First-principles data

According to DFT-PBEsol, hexagonal IrRhCu6 in P-6m2, #187 has an a-axis lattice constant of 5.178 Å, a lattice constant c of 4.191 Å, a ρ of 11.54 g/cc, a ⟨dNN⟩ of 2.565 Å, a min. Rh–1NN distance of 2.586 Å and a longest center-to-vertex distance in the Rh coordination polyhedron of 2.589 Å. At the DFT-PBEsol level, Li2TaNbO6 in R3 shows an a-axis lattice constant of 5.138 Å, a lattice constant c of 13.79 Å, a ρ of 6.062 g/cc, a ⟨dNN⟩ of 1.932 Å, a min. O–1NN distance of 1.898 Å and a longest center-to-vertex distance in the O coordination polyhedron of 2.277 Å. At the DFT-PBE level, hexagonal SrIn2SbP in P63mc, #186 (uniaxial strain ε = +1.5% along [0001]) shows an a-axis lattice constant of 4.371 Å, a lattice constant c of 18.90 Å, a ρ of 4.993 g/cc, a ⟨dNN⟩ of 2.870 Å, a min. Sb–1NN distance of 2.848 Å and a longest center-to-vertex distance in the Sb coordination polyhedron of 2.848 Å. According to PBE+D3(BJ), trigonal Nb2Mo2SSe7 in P3m1, #156 (uniaxial strain ε = -1.6% along [1-100]) has an a-axis lattice constant of 3.297 Å, a lattice constant c of 25.08 Å, a ρ of 6.702 g/cc, a ⟨dNN⟩ of 2.525 Å, a min. Se–1NN distance of 2.523 Å and a longest center-to-vertex distance in the Se coordination polyhedron of 2.591 Å. At the r2SCAN+D3(BJ) level, InTaSe4 in P-6m2 (at 0.5 GPa) shows an a-axis lattice constant of 3.538 Å, a lattice constant c of 12.92 Å, a ρ of 7.250 g/cc, a ⟨dNN⟩ of 2.667 Å, a min. Se–1NN distance of 2.618 Å and a longest center-to-vertex distance in the Se coordination polyhedron of 2.717 Å. At the DFT-PBE level, tetragonal ordered Ge0.125Si0.875 in P-4m2, #115 shows an a-axis lattice constant of 3.892 Å, a lattice constant c of 10.98 Å, a ρ of 2.688 g/cc and a ⟨dNN⟩ of 2.376 Å. According to DFT-PBEsol, trigonal ordered HgSe0.5Te0.5 in P3m1, #156 (uniaxial strain ε = +3% along [11-20]) has an a-axis lattice constant of 4.449 Å, a lattice constant c of 7.276 Å, a ρ of 7.913 g/cc, a ⟨dNN⟩ of 2.697 Å, a min. Hg–1NN distance of 2.659 Å and a longest center-to-vertex distance in the Hg coordination polyhedron of 2.825 Å. At the DFT-PBEsol level, a 2D slab of MnI2 (uniaxial strain εxx = +2%, x ∥ shortest lattice vector) shows an a-axis lattice constant of 4.125 Å, a unit-cell parameter b of 6.999 Å, a ⟨dNN⟩ of 2.853 Å, a thickness excluding van der Waals radii of 3.239 Å, a min. I–1NN distance of 2.853 Å and a longest center-to-vertex distance in the I coordination polyhedron of 2.864 Å. At the DFT-PBEsol level, orthorhombic InGaSeTe in Fmmm, #69 (uniaxial strain ε = +0.75% along [010]) shows an a-axis lattice constant of 6.506 Å, a unit-cell parameter b of 11.42 Å, a lattice constant c of 11.58 Å, a ρ of 6.036 g/cc, a ⟨dNN⟩ of 2.699 Å and a min. Ga–1NN distance of 2.448 Å. At the DFT-PBEsol level, tetragonal AgCuIn4 in I422, #97 (ε_biax = -2% in the (110) plane) shows an a-axis lattice constant of 6.784 Å, a lattice constant c of 5.238 Å, a ρ of 8.697 g/cc, a ⟨dNN⟩ of 2.789 Å, a min. Cu–1NN distance of 2.619 Å and a longest center-to-vertex distance in the Cu coordination polyhedron of 2.906 Å. At the DFT-PBEsol level, tetragonal GeBiSbSe4 in I-4m2, #119 shows an a-axis lattice constant of 5.711 Å, a lattice constant c of 11.29 Å, a ρ of 6.486 g/cc and a ⟨dNN⟩ of 2.801 Å. At the DFT (LDA) level, monoclinic FeCo2NiB4 in Pm, #6 (ε_biax = +1% in the (010) plane) shows an a-axis lattice constant of 3.908 Å, a unit-cell parameter b of 3.000 Å, a lattice constant c of 5.107 Å, a ρ of 7.646 g/cc, a ⟨dNN⟩ of 1.936 Å and a min. Co–1NN distance of 2.034 Å.